DFT results

Task: estimate the r2SCAN meta-GGA result for CaLaPtGe [Amm2].
Answer: net spin moment 0.00 μB/atom

Q: What does r2SCAN meta-GGA give for InLa2Pt2 [P4/mbm, #127]?
A: The net spin moment is 0.00 μB/atom.

Q: What does rev-vdW-DF2 give for 2H-tantalum disulphide?
A: The net spin moment is 0.00 μB/atom.

Q: What does r2SCAN meta-GGA give for β-diarsenic tritelluride [R-3m, #166]?
A: The net spin moment is 0.00 μB/atom.

Q: What does r2SCAN meta-GGA give for Au3LiNa2 [P6_3/mmc, #194]?
A: The net spin moment is 0.00 μB/atom.

Q: What does vdW-DF3-opt2 give for GeO2Sn [C2, #5]?
A: The net spin moment is 0.00 μB/atom.

Q: What does r²SCAN+rVV10 give for Ge2KNi2 [I4/mmm, #139]?
A: The net spin moment is 0.00 μB/atom.

Task: estimate the r2SCAN meta-GGA result for Al6TbTh2 [P6/mmm, #191] (remark: 4f moments left out).
Answer: net spin moment 0.00 μB/atom

Task: estimate the DFT (PBE) result for CsPt2 [Cmmm, #65].
Answer: net spin moment 0.00 μB/atom

Task: estimate the r2SCAN meta-GGA result for CaPtO3 [Cmcm].
Answer: net spin moment 0.00 μB/atom

Task: estimate the r2SCAN meta-GGA result for GeScTh [I4/mmm, #139] (remark: the magnetic order is undecided).
Answer: net spin moment 0.21 μB/atom

Task: estimate the r2SCAN meta-GGA result for RaSrNi2Si2 [Pmc21].
Answer: net spin moment 0.00 μB/atom

Task: estimate the r2SCAN meta-GGA result for Ho3Ir [Pnma] (remark: 4f moments left out).
Answer: net spin moment 0.00 μB/atom

Task: estimate the r2SCAN meta-GGA result for AlGaO3 [Pna2_1, #33].
Answer: net spin moment 0.00 μB/atom

Q: What does HSE06 hybrid DFT give for AlInS3 [C2/m, #12]?
A: The net spin moment is 0.00 μB/atom.

Task: estimate the r2SCAN meta-GGA result for Ba2CuN2Ni [P-1, #2].
Answer: net spin moment 0.05 μB/atom

Q: What does r²SCAN+rVV10 give for LiMgO4V [Cmcm, #63]?
A: The net spin moment is 0.00 μB/atom.

Q: What does PBE0 give for BH3Na [C2/m, #12]?
A: The net spin moment is 0.00 μB/atom.

Q: What does r²SCAN+rVV10 give for CuNSTh [P4/nmm, #129]?
A: The net spin moment is 0.00 μB/atom.

Task: estimate the r2SCAN meta-GGA result for LaRh2Si2 [I4/mmm, #139].
Answer: net spin moment 0.00 μB/atom

Q: What does r²SCAN+rVV10 give for scandium oxide hydroxide [Pnma, #62]?
A: The net spin moment is 0.00 μB/atom.

Q: What does DFT (PBE) give for BaYAu2Ge2 [P-6m2]?
A: The net spin moment is 0.00 μB/atom.

Task: estimate the r2SCAN meta-GGA result for yttrium tungstate [R32, #155].
Answer: net spin moment 0.00 μB/atom

Task: estimate the DFT (PBE) result for Co2S [Fm-3m].
Answer: net spin moment 0.09 μB/atom

Task: estimate the r²SCAN+D4 result for α-platinic oxide [P6_3mc, #186].
Answer: net spin moment 0.00 μB/atom

Q: What does r²SCAN+rVV10 give for vacancy-ordered double perovskite Rb2SnBr6 [Fm-3m]?
A: The net spin moment is 0.00 μB/atom.

Q: What does r2SCAN meta-GGA give for AsCo2P2Rh4 [I4mm, #107]?
A: The net spin moment is 0.00 μB/atom.

Task: estimate the r2SCAN meta-GGA result for orthorhombic perovskite strontium zirconium trioxide [Pnma, #62].
Answer: net spin moment 0.00 μB/atom

Q: What does r2SCAN meta-GGA give for As2CuLa [I4/mmm, #139]?
A: The net spin moment is 0.00 μB/atom.

Q: What does r2SCAN meta-GGA give for Tl2UO4 [Cmce]?
A: The net spin moment is 0.00 μB/atom.

Task: estimate the r2SCAN meta-GGA result for BaHPd [Cmcm, #63].
Answer: net spin moment 0.00 μB/atom

Task: estimate the r²SCAN+rVV10 result for La2Pt2H [Amm2].
Answer: net spin moment 0.00 μB/atom